First-principles data

At the binary-encounter-Bethe (BEB) theory on G0W0 levels//ωB97X-D3(BJ) level, gaseous MoCp2H (name: bis(cyclopentadienyl)hydridomolybdenum) (remark: not checked against measurements) shows a Maxwellian electron-impact ionization rate coefficient at Te = 2 eV of 2.8e-15 m³/s, a Maxwellian electron-impact ionization rate coefficient at Te = 3 eV of 1.4e-14 m³/s, a Maxwellian electron-impact ionization rate coefficient at Te = 5 eV of 6.4e-14 m³/s and a Maxwellian electron-impact ionization rate coefficient at Te = 10 eV of 2.7e-13 m³/s.
According to binary-encounter-Bethe (BEB) theory on G0W0 levels//ωB97X-D3(BJ), gaseous TeCl(NCO) (name: chloro(isocyanato)tellurium) (remark: not checked against measurements) has a Maxwellian electron-impact ionization rate coefficient at Te = 2 eV of 4.7e-16 m³/s, a Maxwellian electron-impact ionization rate coefficient at Te = 3 eV of 3.3e-15 m³/s, a Maxwellian electron-impact ionization rate coefficient at Te = 5 eV of 1.9e-14 m³/s and a Maxwellian electron-impact ionization rate coefficient at Te = 10 eV of 9.3e-14 m³/s.
According to binary-encounter-Bethe (BEB) theory on G0W0 levels//ωB97X-D3(BJ), gaseous AlH2(iPr) (name: dihydrido(isopropyl)aluminium) (remark: not checked against measurements) has a Maxwellian electron-impact ionization rate coefficient at Te = 2 eV of 3.3e-16 m³/s, a Maxwellian electron-impact ionization rate coefficient at Te = 3 eV of 2.8e-15 m³/s, a Maxwellian electron-impact ionization rate coefficient at Te = 5 eV of 1.9e-14 m³/s and a Maxwellian electron-impact ionization rate coefficient at Te = 10 eV of 9.8e-14 m³/s.
According to binary-encounter-Bethe (BEB) theory on Hartree-Fock orbitals with an ωB97M-V threshold, gaseous RuCl3 (name: ruthenium trichloride) (remark: not checked against measurements) has a Maxwellian electron-impact ionization rate coefficient at Te = 2 eV of 1.8e-16 m³/s and a Maxwellian electron-impact ionization rate coefficient at Te = 3 eV of 1.9e-15 m³/s.
According to binary-encounter-Bethe (BEB) theory on G0W0 levels//ωB97X-D3(BJ), gaseous SiH2=NH (name: silanimine) (remark: not checked against measurements) has a Maxwellian electron-impact ionization rate coefficient at Te = 2 eV of 2.1e-16 m³/s, a Maxwellian electron-impact ionization rate coefficient at Te = 3 eV of 1.7e-15 m³/s, a Maxwellian electron-impact ionization rate coefficient at Te = 5 eV of 1e-14 m³/s and a Maxwellian electron-impact ionization rate coefficient at Te = 10 eV of 5.1e-14 m³/s.
According to binary-encounter-Bethe (BEB) theory on Hartree-Fock orbitals with an ωB97M-V threshold, gaseous CrCp(CO)2(NO) (name: dicarbonyl(cyclopentadienyl)(nitrosyl)chromium) (remark: not checked against measurements; its ionization threshold is unsure) has a Maxwellian electron-impact ionization rate coefficient at Te = 2 eV of 7.1e-16 m³/s, a Maxwellian electron-impact ionization rate coefficient at Te = 3 eV of 4.5e-15 m³/s, a Maxwellian electron-impact ionization rate coefficient at Te = 5 eV of 2.6e-14 m³/s and a Maxwellian electron-impact ionization rate coefficient at Te = 10 eV of 1.3e-13 m³/s.
According to binary-encounter-Bethe (BEB) theory on G0W0 levels//ωB97X-D3(BJ), gaseous CoCl2(OMe2) (name: dichloro(dimethyl ether)cobalt) (remark: not checked against measurements) has a Maxwellian electron-impact ionization rate coefficient at Te = 2 eV of 3.3e-16 m³/s, a Maxwellian electron-impact ionization rate coefficient at Te = 3 eV of 3e-15 m³/s, a Maxwellian electron-impact ionization rate coefficient at Te = 5 eV of 2e-14 m³/s and a Maxwellian electron-impact ionization rate coefficient at Te = 10 eV of 1.1e-13 m³/s.
According to binary-encounter-Bethe (BEB) theory on G0W0 levels//ωB97X-D3(BJ), gaseous Sc(OEt)3 (name: triethoxoscandium) (remark: not checked against measurements) has a Maxwellian electron-impact ionization rate coefficient at Te = 2 eV of 6.2e-16 m³/s, a Maxwellian electron-impact ionization rate coefficient at Te = 3 eV of 5.2e-15 m³/s, a Maxwellian electron-impact ionization rate coefficient at Te = 5 eV of 3.4e-14 m³/s and a Maxwellian electron-impact ionization rate coefficient at Te = 10 eV of 1.8e-13 m³/s.
According to binary-encounter-Bethe (BEB) theory on G0W0 levels//ωB97X-D3(BJ), gaseous ZnEtI (name: ethyliodozinc) (remark: not checked against measurements) has a Maxwellian electron-impact ionization rate coefficient at Te = 2 eV of 6.1e-16 m³/s, a Maxwellian electron-impact ionization rate coefficient at Te = 3 eV of 4.4e-15 m³/s, a Maxwellian electron-impact ionization rate coefficient at Te = 5 eV of 2.5e-14 m³/s and a Maxwellian electron-impact ionization rate coefficient at Te = 10 eV of 1.2e-13 m³/s.
At the binary-encounter-Bethe (BEB) theory on Hartree-Fock orbitals with an ωB97M-V threshold level, gaseous AuI2 (name: gold diiodide) (remark: not checked against measurements) shows a Maxwellian electron-impact ionization rate coefficient at Te = 2 eV of 7.5e-16 m³/s.
At the binary-encounter-Bethe (BEB) theory on G0W0 levels//ωB97X-D3(BJ) level, gaseous NbF3Cl2 (name: dichlorotrifluoroniobium) (remark: not checked against measurements) shows a Maxwellian electron-impact ionization rate coefficient at Te = 2 eV of 9.8e-17 m³/s, a Maxwellian electron-impact ionization rate coefficient at Te = 3 eV of 1.3e-15 m³/s, a Maxwellian electron-impact ionization rate coefficient at Te = 5 eV of 1.1e-14 m³/s and a Maxwellian electron-impact ionization rate coefficient at Te = 10 eV of 7.4e-14 m³/s.
According to binary-encounter-Bethe (BEB) theory on G0W0 levels//ωB97X-D3(BJ), gaseous AsBr3 (name: arsenic tribromide) (remark: not checked against measurements) has a Maxwellian electron-impact ionization rate coefficient at Te = 2 eV of 5.7e-16 m³/s, a Maxwellian electron-impact ionization rate coefficient at Te = 3 eV of 4.7e-15 m³/s, a Maxwellian electron-impact ionization rate coefficient at Te = 5 eV of 2.9e-14 m³/s and a Maxwellian electron-impact ionization rate coefficient at Te = 10 eV of 1.4e-13 m³/s.
According to binary-encounter-Bethe (BEB) theory on G0W0 levels//ωB97X-D3(BJ), gaseous SiH2I (name: iodosilyl radical) (remark: not checked against measurements) has a Maxwellian electron-impact ionization rate coefficient at Te = 2 eV of 5.5e-16 m³/s, a Maxwellian electron-impact ionization rate coefficient at Te = 3 eV of 3.9e-15 m³/s, a Maxwellian electron-impact ionization rate coefficient at Te = 5 eV of 2.1e-14 m³/s and a Maxwellian electron-impact ionization rate coefficient at Te = 10 eV of 9.1e-14 m³/s.